Calculated properties

Ir4Pt2NiPdSi8 (Cm)
functional: DFT (PBEsol)
E_form: -0.7 eV per atom

In1 N3 Sc1 Y1 (Pmmm)
functional: DFT (LDA)
remark: doubtful: it includes the strain energy of another functional's geometry
E_form: -1.4 eV per atom

Mg2Hg3ZnTe6 (Cm)
functional: DFT (LDA)
E_form: -0.4 eV per atom

S4 V5 (I4/m)
functional: DFT (r2SCAN)
remark: doubtful: it includes the strain energy of another functional's geometry
E_form: -1.1 eV per atom

orthorhombic magnesium silicon nitride
functional: DFT (r2SCAN)
remark: doubtful: it includes the strain energy of another functional's geometry
E_form: -1.4 eV per atom

Li3GaIn2O6 (C2/m)
functional: DFT (PBEsol)
E_form: -1.9 eV per atom

Mg3Cu3Ag2 (C222)
functional: DFT (PBEsol)
E_form: -0.1 eV per atom

Co2 Fe3 Ni3 (P-4m2)
functional: SevenNet-l3i5 (machine-learned potential)
E_form: -0.1 eV per atom